Computed values

We ran PBE0-D3(BJ)/SMD//B3LYP-D4 on Si–N bond cleavage by HF at SiF2-NH in the SiF2NH(SiH2NH)2 ring (silicon nitride cluster model) in aqueous solution (extra explicit waters: 3, etchant: 1 M, mechanism: associative, path: alternative to the lowest found) (remark: this method missed its lab check; ωB97M-V's Si-N barriers are far below those from measured etch rates) and found that its Gibbs energy of activation at 25 °C taken as the largest increase from the reactants or any preceding minimum is 62.1 kJ/mol. When Si–Si bond rupture in aqueous medium with H2F3⁻ as the etching species (silicon represented by the cluster Si(OH)3–SiH3) (extra explicit waters: 3, etchant: 1 M, mechanism: associative) is calculated with PBE0-D3(BJ)/SMD//B3LYP-D4 (remark: this method missed its lab check), the Gibbs energy of activation at 25 °C taken as the largest increase from the reactants or any preceding minimum is 54.8 kJ/mol and the log₁₀(k_TST/s⁻¹) per bond (25 °C, [etchant] = 1 M) is 3.2. When Si(NH2)3–NHBH2 + H2O (aqueous Si–N cleavage, SiBN cluster model) (3 additional explicit water molecules, pure water, associative mechanism) is calculated with ωB97M-V/SMD//B3LYP-D4 (remark: this method missed its lab check; probably overstates the barrier, as another protonated group would leave first; ωB97M-V's Si-N barriers are far below those from measured etch rates), the activation free energy at 25 °C (largest rise from the reactants or any earlier minimum, on or off the pathway) is 98.2 kJ/mol and the base-10 logarithm of the per-bond Eyring rate (s⁻¹) in neat water at 25 °C is -4.4. We ran LC-ωPBE-D3(BJ)/SMD//B3LYP-D4 on the aqueous reaction Sn(OH)3-OSi(OH)3 + HF (Sn–O cleavage, Sn silicate cluster model) (+3 explicit H₂O, c(etchant) = 1 mol/L, metal first coordinates the entering group, alternative to the most favorable path found) (remark: this method missed its lab check; the metal has fewer neighbors than in many solids, so may react far more easily than its film; the metal may hold too few waters; ωB97M-V's barriers on metals are below measured ones; forms with a further bridge, which can be much lower, were left out) and found that its Gibbs energy of activation at 25 °C taken as the largest increase from the reactants or any preceding minimum is 49.5 kJ/mol. We ran PBE0-D3(BJ)/SMD//B3LYP-D4 on the oxidation of the Ge–Si bond in the SiGe cluster model Ge(SiH3)(OH)2-SiH3 by HO2⁻ in water (1 further explicit water, etchant at 1 mol/L, an alternative to the lowest path found, multistep oxidation) (remark: this method missed its lab check; rough, as a constrained structure stands in for a saddle; with so few waters the separated reactants lie too high, so the etchant seems too reactive; ωB97M-V's barriers for Ge and SiGe are far above those from measured etch rates) and found that its Gibbs energy of activation at 25 °C taken as the largest increase from the reactants or any preceding minimum is 31.2 kJ/mol. When the oxidation of the Ge–Si bond in SiGe (modeled as a Ge(SiH3)(OH)2-SiH3 cluster) by H2O2 together with F⁻ in aqueous solution (3 extra explicit H2O, preassociated etchant at 1 mol/L, multistep oxidation) is calculated with LC-ωPBE-D3(BJ)/SMD//B3LYP-D4 (remark: this method missed its lab check; ωB97M-V's barriers for Ge and SiGe are far above those from measured etch rates), the Gibbs energy of activation at 25 °C taken as the largest increase from the reactants or any preceding minimum is 108.5 kJ/mol and the log10 k (Eyring, per bond, k in s⁻¹, 25 °C, 1 M preassociated etchant) is -6.2. When the aqueous In(OH)2(H2O)-OIn(OH)2(H2O) + HF reaction (In–O cleavage, In2O3 cluster model) (extra explicit waters: 3, etchant: 1 M, path: new group binds to the metal first) is calculated with ωB97M-V/C-PCM//B3LYP-D4 (remark: this method missed its lab check; the metal has fewer neighbors than in many solids, so may react far more easily than its film; the metal may hold too few waters; ωB97M-V's barriers on metals are below measured ones; forms with a further bridge, which can be much lower, were left out), the Gibbs energy of activation at 25 °C taken as the largest increase from the reactants or any preceding minimum is 70.3 kJ/mol and the log₁₀(k_TST/s⁻¹) per bond (25 °C, [etchant] = 1 M) is 0.5. When the Si–C bond-breaking reaction between H2O and the organosilicate low-k model compound Si(OH)3-CH3 in the aqueous phase (3 additional explicit water molecules, pure water, direct pathway without an adduct, not the lowest path found) is calculated with ωB97M-V/SMD//B3LYP-D4 (remark: this method missed its lab check), the Gibbs energy of activation at 25 °C taken as the largest increase from the reactants or any preceding minimum is 209.2 kJ/mol. We ran ωB97M-V/SMD//B3LYP-D4 on the aqueous oxidation of the Si-Si bond of SiH3-SiH3 (a cluster model of silicon) by HO2⁻ (3 extra explicit H2O, [etchant] = 1 M, multistep oxidation pathway) (remark: this method missed its lab check) and found that its Gibbs energy of activation at 25 °C taken as the largest increase from the reactants or any preceding minimum is 50.9 kJ/mol, its log₁₀(k_TST/s⁻¹) per bond (25 °C, [etchant] = 1 M) is 3.9 and its log_10 of the per-bond second-order Eyring rate constant (M⁻¹ s⁻¹) at 25 °C in the dilute limit is 3.9. When the nucleophilic cleavage of the Si–Si bond by HO2⁻(aq) (O–O intact) in the silicon model cluster Si(SiH3)(OH)2-SiH3 (extra explicit waters: 3, etchant: 1 M, mechanism: associative, path: alternative to the lowest found) is calculated with LC-ωPBE-D3(BJ)/SMD//B3LYP-D4 (remark: this method missed its lab check), the Gibbs energy of activation at 25 °C taken as the largest increase from the reactants or any preceding minimum is 47.2 kJ/mol. When the aqueous reaction in which water, with the aid of HF, breaks the Si-Cl bond on post-halogen-etch silicon (modeled as the cluster SiH2(SiH3)-Cl) (extra explicit waters: 3, etchant: 1 M, mechanism: direct (no adduct), path: alternative to the lowest found) is calculated with PBE0-D3(BJ)/SMD//B3LYP-D4 (remark: this method missed its lab check), the Gibbs energy of activation at 25 °C taken as the largest increase from the reactants or any preceding minimum is 46.0 kJ/mol. We ran ωB97M-V/C-PCM//B3LYP-D4 on GeH(SiH3)(OH)–SiH3 + H2O (aqueous Ge–Si cleavage, SiGe cluster model) (3 further explicit waters, in pure water, a second alternative to the lowest path found, direct path with no adduct) (remark: this method missed its lab check; ωB97M-V's barriers for Ge and SiGe are far above those from measured etch rates) and found that its Gibbs energy of activation at 25 °C taken as the largest increase from the reactants or any preceding minimum is 174.4 kJ/mol. When the oxidation by H2O2(aq) combined with H3O⁺ of the germanium-silicon bond in the GeH2(SiH3)-SiH3 cluster used to model SiGe (one-step oxidation mechanism, with 3 additional explicit waters, etchant as a preformed complex at 1 M) is calculated with LC-ωPBE-D3(BJ)/SMD//B3LYP-D4 (remark: this method missed its lab check; ωB97M-V's barriers for Ge and SiGe are far above those from measured etch rates), the Gibbs energy of activation at 25 °C taken as the largest increase from the reactants or any preceding minimum is 166.1 kJ/mol and the log10 k (Eyring, per bond, k in s⁻¹, 25 °C, 1 M preassociated etchant) is -16.3. We ran LC-ωPBE-D3(BJ)/SMD//B3LYP-D4 on the aqueous cleavage of the Si-Si bond of Si(SiH3)F2-SiH3 (a cluster model of silicon) by HF (1 further explicit water, etchant at 1 mol/L, direct path with no adduct) (remark: this method missed its lab check) and found that its Gibbs energy of activation at 25 °C taken as the largest increase from the reactants or any preceding minimum is 129.1 kJ/mol and its log₁₀(k_TST/s⁻¹) per bond (25 °C, [etchant] = 1 M) is -9.8. When neutral hydrolysis of the B-F bond of [B(OH)F2-F]⁻ in water (3 further explicit waters, in pure water, dissociative path) is calculated with ωB97M-V/SMD//B3LYP-D4 (remark: this method missed its lab check; rough, as its top isn't a saddle), the Gibbs energy of activation at 25 °C taken as the largest increase from the reactants or any preceding minimum is 91.2 kJ/mol and the base-10 logarithm of the per-bond Eyring rate (s⁻¹) in neat water at 25 °C is -3.2. We ran ωB97M-V/C-PCM//B3LYP-D4 on the aqueous cleavage of the Si-O bond of SiF3-OSi(OH)3 (a cluster model of SiO2) by F⁻ (3 further explicit waters, etchant at 1 mol/L, associative path) (remark: this method missed its lab check) and found that its Gibbs energy of activation at 25 °C taken as the largest increase from the reactants or any preceding minimum is 49.3 kJ/mol and its log₁₀(k_TST/s⁻¹) per bond (25 °C, [etchant] = 1 M) is 4.2. We ran PBE0-D3(BJ)/SMD//B3LYP-D4 on the aqueous-phase reaction of H3PO4, aided by H3O⁺, with the silicon nitride model compound Si(OH)3-NH2 to break the Si–N bond (explicit solvation by 3 extra waters, 1 molar etchant in preassociated form, associative channel) (remark: this method missed its lab check; ωB97M-V's Si-N barriers are far below those from measured etch rates) and found that its Gibbs energy of activation at 25 °C taken as the largest increase from the reactants or any preceding minimum is 24.1 kJ/mol and its log10 k (Eyring, per bond, k in s⁻¹, 25 °C, 1 M preassociated etchant) is 8.6. When the aqueous cleavage of the Si-N bond of Si(OH)3-NHBH2 (a cluster model of SiBN) by F⁻ (3 further explicit waters, etchant at 1 mol/L, associative path) is calculated with r2SCAN-D4/SMD//B3LYP-D4 (remark: this method missed its lab check; ωB97M-V's Si-N barriers are far below those from measured etch rates), the Gibbs energy of activation at 25 °C taken as the largest increase from the reactants or any preceding minimum is 84.0 kJ/mol and the log₁₀(k_TST/s⁻¹) per bond (25 °C, [etchant] = 1 M) is -1.9. When the breaking of the Si-N bond by OH⁻(aq) in SiN_x modeled as the cluster Si(NH2)3-NH2 (extra explicit waters: 3, etchant: 1 M, mechanism: associative) is calculated with ωB97M-V/C-PCM//B3LYP-D4 (remark: this method missed its lab check; ωB97M-V's Si-N barriers are far below those from measured etch rates), the Gibbs energy of activation at 25 °C taken as the largest increase from the reactants or any preceding minimum is 72.8 kJ/mol and the log₁₀(k_TST/s⁻¹) per bond (25 °C, [etchant] = 1 M) is 0.0. When F⁻-assisted hydrolysis of the Ge–Si bond in Ge(SiH3)(OH)2-SiH3 (SiGe cluster model) in aqueous solution (extra explicit waters: 3, etchant: 1 M, mechanism: associative) is calculated with LC-ωPBE-D3(BJ)/SMD//B3LYP-D4 (remark: this method missed its lab check; ωB97M-V's barriers for Ge and SiGe are far above those from measured etch rates), the Gibbs energy of activation at 25 °C taken as the largest increase from the reactants or any preceding minimum is 148.7 kJ/mol and the log₁₀(k_TST/s⁻¹) per bond (25 °C, [etchant] = 1 M) is -13.3. When the aqueous cleavage of the Ti-N bond of Ti(OOH)(OH)2-NHTi(OH)3 (a cluster model of titanium nitride in peroxide) by HO2⁻ (keeping its O-O bond) (3 further explicit waters, etchant at 1 mol/L, a path on which the metal first binds the new group) is calculated with PBE0-D3(BJ)/SMD//B3LYP-D4 (remark: this method missed its lab check; the metal has fewer neighbors than in many solids, so may react far more easily than its film; the metal may hold too few waters; ωB97M-V's barriers on metals are below measured ones; forms with a further bridge, which can be much lower, were left out), the Gibbs energy of activation at 25 °C taken as the largest increase from the reactants or any preceding minimum is 39.8 kJ/mol and the log₁₀(k_TST/s⁻¹) per bond (25 °C, [etchant] = 1 M) is 5.8. When the aqueous cleavage of the Zn-O bond of Zn(OH)(H2O)2-OSn(OH)3 (a cluster model of an oxide of In, Ga, Zn or Sn, such as IGZO or ITO) by HF with H3O⁺ (reactants plus 3 explicit H2O, preformed etchant complex conc. 1 M, incoming group attaches to the metal first) is calculated with LC-ωPBE-D3(BJ)/SMD//B3LYP-D4 (remark: this method missed its lab check; the metal has fewer neighbors than in many solids, so may react far more easily than its film; the metal may hold too few waters; ωB97M-V's barriers on metals are below measured ones; forms with a further bridge, which can be much lower, were left out), the Gibbs energy of activation at 25 °C taken as the largest increase from the reactants or any preceding minimum is 17.0 kJ/mol and the log10 k (Eyring, per bond, k in s⁻¹, 25 °C, 1 M preassociated etchant) is 9.8. When the aqueous cleavage of the Si-O bond of Si(OH)-O at a corner of the cube Si8O12, whose other corners bear H (a cluster model of SiO2) by HF (extra explicit waters: 3, etchant: 1 M, mechanism: associative) is calculated with ωB97M-V/SMD//B3LYP-D4 (remark: this method missed its lab check), the Gibbs energy of activation at 25 °C taken as the largest increase from the reactants or any preceding minimum is 59.9 kJ/mol, the log₁₀(k_TST/s⁻¹) per bond (25 °C, [etchant] = 1 M) is 2.3 and the log_10 of the per-bond second-order Eyring rate constant (M⁻¹ s⁻¹) at 25 °C in the dilute limit is 2.3. We ran LC-ωPBE-D3(BJ)/SMD//B3LYP-D4 on the aqueous TiF3-OTi(OH)3 + HF reaction (Ti–O cleavage, TiO2 cluster model) (+3 explicit H₂O, c(etchant) = 1 mol/L, metal first coordinates the entering group, alternative to the most favorable path found) (remark: this method missed its lab check; the metal has fewer neighbors than in many solids, so may react far more easily than its film; the metal may hold too few waters; ωB97M-V's barriers on metals are below measured ones; forms with a further bridge, which can be much lower, were left out) and found that its Gibbs energy of activation at 25 °C taken as the largest increase from the reactants or any preceding minimum is 45.0 kJ/mol. We ran ωB97M-V/SMD//B3LYP-D4 on HF-mediated Si–O cleavage of SiF3-OGe(OH)3 in water (cluster model for the oxide of SiGe) (extra explicit waters: 3, etchant: 1 M, mechanism: associative) (remark: this method missed its lab check) and found that its Gibbs energy of activation at 25 °C taken as the largest increase from the reactants or any preceding minimum is 32.6 kJ/mol, its log₁₀(k_TST/s⁻¹) per bond (25 °C, [etchant] = 1 M) is 7.1 and its log_10 of the per-bond second-order Eyring rate constant (M⁻¹ s⁻¹) at 25 °C in the dilute limit is 7.1. When the aqueous cleavage of the Si-N bond of Si(NH2)3-NHSi(CH3)3 (a cluster model of SiCN) by HF2⁻ (3 further explicit waters, etchant at 1 mol/L, associative path) is calculated with ωB97M-V/SMD//B3LYP-D4 (remark: this method missed its lab check; probably overstates the barrier, as another protonated group would leave first; ωB97M-V's Si-N barriers are far below those from measured etch rates), the Gibbs energy of activation at 25 °C taken as the largest increase from the reactants or any preceding minimum is 50.0 kJ/mol and the log₁₀(k_TST/s⁻¹) per bond (25 °C, [etchant] = 1 M) is 4.0. When the aqueous cleavage of the Si-Si bond of SiH(OSiH3)(SiH3)-SiH3 (a cluster model of silicon's native oxide) by F⁻ (extra explicit waters: 3, etchant: 1 M, mechanism: associative) is calculated with ωB97M-V/C-PCM//B3LYP-D4 (remark: this method missed its lab check; B3LYP-D4 and ωB97M-V disagree, so the saddle may be misplaced), the Gibbs energy of activation at 25 °C taken as the largest increase from the reactants or any preceding minimum is 59.9 kJ/mol and the log₁₀(k_TST/s⁻¹) per bond (25 °C, [etchant] = 1 M) is 2.3. We ran ωB97M-V/SMD//B3LYP-D4 on the aqueous GeH2(OH)-TeGeH3 + HF reaction (Ge–Te cleavage, GeTe cluster model) (extra explicit waters: 3, etchant: 1 M, mechanism: associative) (remark: this method missed its lab check) and found that its Gibbs energy of activation at 25 °C taken as the largest increase from the reactants or any preceding minimum is 63.6 kJ/mol, its log₁₀(k_TST/s⁻¹) per bond (25 °C, [etchant] = 1 M) is 1.7 and its log_10 of the per-bond second-order Eyring rate constant (M⁻¹ s⁻¹) at 25 °C in the dilute limit is 1.7. We ran ωB97M-V/C-PCM//B3LYP-D4 on Ge–H cleavage of GeH(GeH3)F-H by OH⁻ (germanium cluster model, aqueous) (extra explicit waters: 3, etchant: 1 M, mechanism: associative, path: alternative to the lowest found) (remark: this method missed its lab check; rough, as a constrained structure stands in for a saddle; ωB97M-V's barriers for Ge and SiGe are far above those from measured etch rates) and found that its Gibbs energy of activation at 25 °C taken as the largest increase from the reactants or any preceding minimum is 104.8 kJ/mol. We ran r2SCAN-D4/SMD//B3LYP-D4 on the aqueous cleavage of the B-O bond of [B(OH)3-OH]⁻ by HF (3 further explicit waters, etchant at 1 mol/L, dissociative path) (remark: this method missed its lab check) and found that its Gibbs energy of activation at 25 °C taken as the largest increase from the reactants or any preceding minimum is 30.9 kJ/mol and its log₁₀(k_TST/s⁻¹) per bond (25 °C, [etchant] = 1 M) is 7.4. When neutral hydrolysis of the B-F bond of [BF3-F]⁻ in water (adduct-free direct route in pure H₂O, 3 explicit waters in addition to the reactants) is calculated with ωB97M-V/C-PCM//B3LYP-D4 (remark: this method missed its lab check), the Gibbs energy of activation at 25 °C taken as the largest increase from the reactants or any preceding minimum is 145.9 kJ/mol and the base-10 logarithm of the per-bond Eyring rate (s⁻¹) in neat water at 25 °C is -12.8. When the germanium-silicon bond oxidation reaction between HO2⁻(aq) and Ge(OSiH3)(SiH3)2-SiH3 (cluster representation of SiGe with its native oxide on top) (3 extra explicit H2O, [etchant] = 1 M, multistep oxidation pathway) is calculated with ωB97M-V/SMD//B3LYP-D4 (remark: this method missed its lab check; ωB97M-V's barriers for Ge and SiGe are far above those from measured etch rates), the Gibbs energy of activation at 25 °C taken as the largest increase from the reactants or any preceding minimum is 23.7 kJ/mol, the log₁₀(k_TST/s⁻¹) per bond (25 °C, [etchant] = 1 M) is 8.6 and the log_10 of the per-bond second-order Eyring rate constant (M⁻¹ s⁻¹) at 25 °C in the dilute limit is 9.2.